Computed values

## an extra W atom in amorphous GeSe, mean over cells' lowest sites
r2SCAN results
remark: not checked against measurements; a learned potential made the glass
transition level ε(+3/+1) measured from the VBM: 0.12 eV
transition level ε(+1/0) measured from the VBM: 0.40 eV

## amorphous oxide with a metal composition of In:Ga:Zn = 2:1:3, O atom (bonded to 3 In; 3.91 Å from the defect) at interstitial H (charge -1; as H on metal; nearest metals Ga at 1.6 Å, In at 2.1 Å, In at 2.9 Å, Zn at 3.4 Å and Ga at 3.7 Å)
r2SCAN results
remark: not checked against measurements; a learned potential made the glass; usually not the lowest form at this charge; includes a lasting rearrangement of the glass; without the cell's charged background, about 0.2 eV higher per unit of positive charge; with the core hole its sign may differ
initial-state oxygen 1s core-electron binding energy minus its mean value in the film without defects: -0.86 eV
O 1s binding energy shift without final-state effects, relative to the same atom in the absence of the defect: -0.67 eV

## amorphous oxide with a metal composition of In:Ga:Zn = 3:2:1, O atom (neighbours Ga at 1.83 Å (which has 5 O), In at 2.07 Å (5 O), In at 2.13 Å (6 O)), defect-free, quenched sample 7, 1 eV broadening, energy scale calibrated to ZnO's measured peak
r2SCAN with a full core hole results
remark: not checked against measurements; a learned potential made the glass
X-ray absorption cross-section σ at O K-edge peak 1 of 3: 0.77 Mb
O K-edge XAS intensity at the top of peak 2 of 3 (as a cross section): 0.84 Mb
peak absorption cross section σ_peak at the oxygen K edge (3rd peak out of 3): 0.45 Mb

## substitutional Co atom in the top layer of Ru(10-10)
rev-vdW-DF2 results
height of the cobalt atom over the uppermost atoms of the pristine surface: -0.11 Å
shift of Co from its lattice site: 0.11 Å
d_min(Co–Ru): 2.53 Å
Bader effective charge of Co: 0.09 e
maximum displacement of the host atoms: 0.03 Å